First-principles data

6H-ZnS, substitutional Rh impurity at the Zn site (site 2 of 3), substituted fraction x = 1/18
functional: PBEsol+SOC
M_tot per cell: 2.994 μ_B
maximum site-projected spin moment: 1.622 μ_B
magnitude of the largest atomic orbital magnetic moment: 0.203 μ_B